Simulation summary

DFT (r2SCAN) gives GaNa2BO4 (space group Pc) a magnetic moment of 0.00 μB/atom.

DFT (r2SCAN) predicts that IrFeMnO6 (space group P-31c) (remark: the magnetic order is undecided) has a magnetic moment of 0.67 μB/atom.